{"formula": "BaTiSe2H2", "sg": "Pmm2", "case": "substitutional Bi on the Se site (BiSe) (6-fold site), 1 in 8", "xc": "WC", "remark": "doubtful", "cell spin magnetic moment [Bohr magnetons]": 0.023, "largest atomic spin magnetic moment [Bohr magnetons]": 0.004}
{"formula": "Zr3Ge3N8", "sg": "R-3m", "xc": "GGA-PBEsol", "theoretical largest gap near EF [eV]": 1.137, "theoretical HOMO-LUMO gap [eV]": 1.137}